DFT results

(110)-oriented ordered Zr0.5Ti0.5Si2 surface (F222), 8.5 Å film by DFT (LDA) (remark: doubtful: it includes the strain energy of another functional's geometry) -> surface energy 2.35 J/m2
(11-20)-oriented MnCo surface (P-6m2), 4.9 Å film by WC (remark: doubtful: it includes the strain energy of another functional's geometry) -> surface energy 4.01 J/m2
(100)-oriented ε-Ag3Sn surface (Pmmn), 9.6 Å film by CHGNet 0.3.0 (machine-learned potential) -> surface energy 0.29 J/m2
(010)-oriented IrCu2Al3 surface (Cmmm), 6.3 Å film by DFT-r2SCAN (remark: doubtful: it includes the strain energy of another functional's geometry) -> surface energy 1.36 J/m2
TiAl2 (I41/amd), (001) surface, 12.1 Å film by DFT-r2SCAN (remark: doubtful: it includes the strain energy of another functional's geometry) -> surface energy 1.73 J/m2
(100)-oriented TiSi surface (Cmmm), 10.9 Å film by DFT-PBEsol -> surface energy 1.77 J/m2
(0001)-oriented Mn3Sn surface (P63/mmc), 4.2 Å film by MACE-MPA-0 (machine-learned potential) -> surface energy 1.15 J/m2
GeSe2 (I-42d), (110) surface, 8.6 Å film by PET-OMat-S (machine-learned potential) -> surface energy 0.39 J/m2